Simulation summary

We ran DFT-HSE06 on a vacant zinc site (Va$_{\mathrm{Zn}}$) in zinc telluride ZnTe in #216 (ground-state configuration in each charge state) (remark: the spin is unsure; a charge isn't stable at this strain; not checked against measurements) and found that its charge transition level ε(0/-1) relative to the VBM at +2% biaxial strain in the (001) plane, most favorable defect orientation is 0.417 eV.